DFT results

The reaction [C2H3O2]* + RuCp2 → C5H5* + [C2H3O2]Ru(C5H5) (RuCp2 = bis(cyclopentadienyl)ruthenium) at a full inhibitor layer of acetic acid (bound by AcOH + OH* → C2H3O2* + H2O; 3.4 per nm²), less one molecule per cell, on amorphous SiO2 with 4.1×10¹⁴ OH/cm² (1.45 nm² cell) was studied in ωB97M-V//r2SCAN+rVV10 (remark: not checked against measurements; one patch of a glass that a learned potential made; the slab has a lower form), where its reaction energy (from the separated reactants to the adsorbed products) equals 1.47 eV and its reaction energy (from the separated reactants to the separated products) equals 3.00 eV.
Within optB88-vdW//rev-vdW-DF2, the reaction SiH2OC(CH3)(CHC(CH3)(O))* → acac* + SiH2* on Mo(110) (acac: acetylacetonate) (remark: not checked against measurements) is found to have a reaction energy (each species adsorbed separately) of -0.63 eV.
Within rev-vdW-DF2//r2SCAN+rVV10, the reaction H* + H* → H2(g) (recombinative desorption) with one atom from each of two neighbouring top atoms that aren't dimerised (SiH-H and SiH-H) on H-covered Si(001)-2×1, strained by −3.0% in its plane (2.22 nm² cell) (remark: not checked against measurements) is found to have a reaction energy (to the separated products) of 0.09 eV, a reaction energy (to the adsorbed products, before desorption) of 0.05 eV and a desorption energy of the gaseous product of 0.04 eV.
Within rev-vdW-DF2, the reaction Me-amd* + HCOOH* → HMe-amd* + HCOO* on Ni(111) (HMe-amd: N,N'-dimethylacetamidine, Me-amd: N,N'-dimethylacetamidinate) (remark: not checked against measurements) is found to have a reaction energy (each species adsorbed separately) of -0.43 eV.
the reaction SiH2OC(CH3)(CHC(CH3)(O))* → acac* + SiH2* on Ni/Si-terminated NiSi(111) (acac: acetylacetonate) was studied in optB88-vdW//rev-vdW-DF2 (remark: not checked against measurements), where its reaction energy (each species adsorbed separately) equals -0.11 eV.
The reaction [C6H5N]H* + AlEt3 → [C6H5N]AlEt2* + C2H6 (AlEt3 = triethylaluminium) at a full inhibitor layer of aniline (bound by aniline → C6H6N* + ½ H2; 1.9 per nm²) on clean Ru(0001) surface (1.57 nm² cell) was studied in optB88-vdW//r2SCAN+rVV10 (remark: not checked against measurements), where its reaction energy (from the separated reactants to the adsorbed products) equals -1.95 eV and its reaction energy (from the separated reactants to the separated products) equals -2.25 eV.
Within RPBE//r2SCAN+rVV10, the reaction NH2* + H* → NH3(g) (recombinative desorption) at two neighbouring top atoms (Al-NH2 and Al-H) on otherwise H-covered AlN(0001) (H on three top atoms in four, 1.00 nm² cell) (remark: not checked against measurements; the surface rearranged as it relaxed) is found to have a reaction energy (to the separated products) of 3.31 eV.
Within optB88-vdW//r2SCAN+rVV10, the reaction Ru(EtCp)2 → C14H17Ru* + H* (by C-H scission; Ru(EtCp)2 = bis(ethylcyclopentadienyl)ruthenium) at a full inhibitor layer of acetic acid (bound by AcOH + OH* → C2H3O2* + H2O; 5.7 per nm²) on wurtzite CoO(0001) with 5.7 bridging OH per nm² (a model of native cobalt oxide) (1.40 nm² cell) (remark: not checked against measurements; this method nearly closes the oxide's gap) is found to have a reaction energy (from the separated reactants to the adsorbed products) of 1.58 eV.